Compound & System & Theory & Remark & Result \\
\hline
an isolated pair of neutral Li and Pt atoms & lowest electronic state found, spin-unrestricted & scalar-relativistic r2SCAN & - & net number of unpaired spins (0.9 Å apart) 1; net number of unpaired spins (1 Å apart) 1; net number of unpaired spins (1.1 Å apart) 1; net number of unpaired spins (1.2 Å apart) 1; net number of unpaired spins (1.3 Å apart) 1; net number of unpaired spins (1.4 Å apart) 1 \\
isolated neutral As–Kr diatomic system & spin-polarized (unrestricted), lowest state found & scalar-relativistic r2SCAN & - & net number of unpaired spins (0.7 Å apart) 1; net number of unpaired spins (0.8 Å apart) 1; net number of unpaired spins (0.9 Å apart) 1; net number of unpaired spins (1 Å apart) 1; net number of unpaired spins (1.1 Å apart) 1; net number of unpaired spins (1.2 Å apart) 1 \\
isolated neutral Nb–Cd diatomic system & spin-polarized (unrestricted), lowest state found & scalar-relativistic MP2 & unlike r2SCAN's & net number of unpaired spins (0.9 Å apart) 5; net number of unpaired spins (1 Å apart) 5; net number of unpaired spins (1.1 Å apart) 5; net number of unpaired spins (1.2 Å apart) 5 \\
an isolated pair of neutral C and Ni atoms & lowest electronic state found, spin-unrestricted & scalar-relativistic Hartree-Fock & unlike r2SCAN's & net number of unpaired spins (0.5 Å apart) 4; net number of unpaired spins (1.2 Å apart) 2; net number of unpaired spins (1.3 Å apart) 4 \\
isolated neutral Cr–In diatomic system & spin-polarized (unrestricted), lowest state found & scalar-relativistic r2SCAN & - & net number of unpaired spins (2.4 Å apart) 5; net number of unpaired spins (2.6 Å apart) 5 \\
isolated neutral Mg–Sn diatomic system & spin-polarized (unrestricted), lowest state found & scalar-relativistic ωB97M-V & unlike r2SCAN's & net number of unpaired spins (0.9 Å apart) 0.00 \\
isolated neutral Ga–Kr diatomic system & spin-polarized (unrestricted), lowest state found & scalar-relativistic r2SCAN & - & net number of unpaired spins (2 Å apart) 1; net number of unpaired spins (2.2 Å apart) 1; net number of unpaired spins (2.4 Å apart) 1; net number of unpaired spins (2.6 Å apart) 1; net number of unpaired spins (2.8 Å apart) 1; net number of unpaired spins (3 Å apart) 1 \\
isolated neutral Ca–Te diatomic system & spin-polarized (unrestricted), lowest state found & scalar-relativistic CCSD(T) & unlike r2SCAN's & net number of unpaired spins (0.35 Å apart) 0.00; net number of unpaired spins (1.3 Å apart) 0.00; net number of unpaired spins (1.4 Å apart) 0.00 \\
isolated neutral Al–Y diatomic system & spin-polarized (unrestricted), lowest state found & scalar-relativistic LDA & unlike r2SCAN's & net number of unpaired spins (2.2 Å apart) 4 \\
isolated neutral Mo–Sb diatomic system & spin-polarized (unrestricted), lowest state found & scalar-relativistic r2SCAN & - & net number of unpaired spins (0.35 Å apart) 3; net number of unpaired spins (0.4 Å apart) 1; net number of unpaired spins (0.45 Å apart) 1; net number of unpaired spins (0.5 Å apart) 7; net number of unpaired spins (0.6 Å apart) 1; net number of unpaired spins (0.7 Å apart) 1 \\
isolated neutral Sn–Tl diatomic system & spin-polarized (unrestricted), lowest state found & scalar-relativistic r2SCAN & - & net number of unpaired spins (1 Å apart) 1; net number of unpaired spins (1.1 Å apart) 1; net number of unpaired spins (1.2 Å apart) 1; net number of unpaired spins (1.3 Å apart) 1; net number of unpaired spins (1.4 Å apart) 1; net number of unpaired spins (1.5 Å apart) 1 \\
isolated neutral Ga–Mo diatomic system & spin-polarized (unrestricted), lowest state found & scalar-relativistic MP2 & unlike r2SCAN's & net number of unpaired spins (1.3 Å apart) 1 \\
isolated neutral Ti–Br diatomic system & spin-polarized (unrestricted), lowest state found & scalar-relativistic r2SCAN & - & net number of unpaired spins (1.2 Å apart) 5; net number of unpaired spins (2 Å apart) 3; net number of unpaired spins (2.2 Å apart) 3 \\
isolated neutral N–Pt diatomic system & spin-polarized (unrestricted), lowest state found & scalar-relativistic PBE0 & unlike r2SCAN's & net number of unpaired spins (0.4 Å apart) 1 \\
isolated neutral W–Pt diatomic system & spin-polarized (unrestricted), lowest state found & scalar-relativistic r2SCAN & - & net number of unpaired spins (1.6 Å apart) 2; net number of unpaired spins (2 Å apart) 4; net number of unpaired spins (2.2 Å apart) 4 \\
isolated neutral Se–I diatomic system & spin-polarized (unrestricted), lowest state found & scalar-relativistic r2SCAN & - & net number of unpaired spins (0.3 Å apart) 3; net number of unpaired spins (0.35 Å apart) 3; net number of unpaired spins (0.4 Å apart) 3; net number of unpaired spins (0.45 Å apart) 3; net number of unpaired spins (0.5 Å apart) 5; net number of unpaired spins (0.6 Å apart) 5 \\